{"formula": "Pd7Cu", "sg": "Fmmm", "xc": "DFT (PBEsol)", "elastic Debye temperature θD [K]": 295.6}
{"formula": "ordered GaP0.4As0.2Sb0.4", "sg": "#44", "xc": "PET-OMAD-S (machine-learned potential)", "elastic Debye temperature θD [K]": 297.8}
{"formula": "Cs2PtBi2", "sg": "Cmcm", "xc": "DFT (r2SCAN)", "elastic Debye temperature θD [K]": 87.67}
{"formula": "Ag2Tl", "sg": "Cmcm", "xc": "DFT (PBEsol)", "elastic Debye temperature θD [K]": 159.9}
{"formula": "Ta2Pb intermetallic", "sg": "#139", "xc": "DFT (PBEsol)", "elastic Debye temperature θD [K]": 273.5}
{"formula": "USb", "sg": "Pm-3m", "xc": "rVV10", "elastic Debye temperature θD [K]": 180.2}
{"formula": "palladium phosphide Pd2P", "sg": "#36", "xc": "DFT (PBEsol)", "elastic Debye temperature θD [K]": 275.5}
{"formula": "Ba2IrO4", "sg": "I4/mmm", "case": "on the lattice of Sr2IrO4", "xc": "DFT (r2SCAN)", "elastic Debye temperature θD [K]": 366.2}